ScTl2P2As [P-6m2] by PBE+D3(BJ) => N(E) within ~0.2 eV of EF 0.281 states/eV per atom
CoPd3Ni2Si3 [P3m1] by GGA-PBEsol => N(E) within ~0.2 eV of EF 0.419 states/eV per atom
Co3Cu2 [P3m1], +2% biaxial strain in the (0001) plane by AM05 => N(E) within ~0.2 eV of EF 0.866 states/eV per atom, spin polarization around the Fermi energy -61.25 %, largest atomic spin magnetic moment 1.781 μB
PtNi3Pb2Si2 [Pm], on the lattice of PtNi3Ge2Si2 by GGA-PBE => N(E) within ~0.2 eV of EF 0.276 states/eV per atom
niobium disulfide, sheet, on the lattice of NbSe2 by GGA-PBE => N(E) within ~0.2 eV of EF 0.962 states/eV per atom
tungsten carbide [P63mc], +1.2% biaxial strain in the (0001) plane by GGA-PBE => N(E) within ~0.2 eV of EF 0.478 states/eV per atom, elastic strain energy 6.373 meV atom⁻¹, avg. in-plane stress (+ = tension) 6.938 GPa
ErTlSe2 [R-3m] by GGA-PBEsol (remark: doubtful) => N(E) within ~0.2 eV of EF 0.966 states/eV per atom, spin polarization around the Fermi energy -74.88 %
SrPd2As2 [I4/mmm] by WC => N(E) within ~0.2 eV of EF 0.406 states/eV per atom
ZrW2VSi4 [Pm] by GGA-PBEsol => N(E) within ~0.2 eV of EF 0.700 states/eV per atom, spin polarization around the Fermi energy -8.75 %, largest atomic spin magnetic moment 0.406 μB
TiMoAl6 [C2/m] by optB88-vdW => N(E) within ~0.2 eV of EF 0.234 states/eV per atom
Co4C2AsCl [P-6m2], at 4 GPa by revTPSS => N(E) within ~0.2 eV of EF 0.405 states/eV per atom
β′-AgZn [Pm-3m], +1% uniaxial strain along [111] by r²SCAN+D3(BJ) => N(E) within ~0.2 eV of EF 0.240 states/eV per atom, mean Fermi speed 14.58 10⁵ m/s
FeZn3C4 [Immm], at 12 GPa by GGA-PBEsol => N(E) within ~0.2 eV of EF 0.282 states/eV per atom
Li3Ag [Fm-3m], +2.4% biaxial strain in the (001) plane, other dimensions held by PBE+D3(BJ) => N(E) within ~0.2 eV of EF 0.370 states/eV per atom, mean Fermi speed 7.553 10⁵ m/s, elastic strain energy 3.319 meV atom⁻¹, avg. in-plane stress (+ = tension) 1.404 GPa
TiTaC2 [R-3m], +1% biaxial strain in the (0001) plane by GGA-PBE => N(E) within ~0.2 eV of EF 0.297 states/eV per atom, mean Fermi speed 6.658 10⁵ m/s
orthorhombic nickel germanide, +3.38% shear strain between [100] and [010] by GGA-PBE => N(E) within ~0.2 eV of EF 0.279 states/eV per atom
Pt2Hg3Sn [R3m] by LDA => N(E) within ~0.2 eV of EF 0.457 states/eV per atom
ThNi2 [P6/mmm] by rVV10 => N(E) within ~0.2 eV of EF 1.188 states/eV per atom, mean Fermi speed 2.776 10⁵ m/s
ZnIn2O4 [I4/mmm] by r²SCAN => N(E) within ~0.2 eV of EF 0.087 states/eV per atom
CdCoSe2 [R3m] by GGA-PBEsol => N(E) within ~0.2 eV of EF 0.666 states/eV per atom, mean Fermi speed 2.670 10⁵ m/s, spin polarization around the Fermi energy -26.83 %, largest atomic spin magnetic moment 1.582 μB
NiAl4 [C2/m] by revPBE => N(E) within ~0.2 eV of EF 0.351 states/eV per atom
LuIn3 [Pm-3m], -3.6% biaxial strain in the (001) plane by PBE+D3 => N(E) within ~0.2 eV of EF 0.436 states/eV per atom, elastic strain energy 22.29 meV atom⁻¹, avg. in-plane stress (+ = tension) -4.535 GPa
NbTi3C4 [Pmmm], +1.2% biaxial strain in the (001) plane by AM05 (remark: doubtful: the k-mesh, or the interpolation on it, may be too coarse) => N(E) within ~0.2 eV of EF 0.249 states/eV per atom
RuCoAl2 [I4/mmm], +2% uniaxial strain along [100] by GGA-PBEsol (remark: doubtful) => N(E) within ~0.2 eV of EF 0.517 states/eV per atom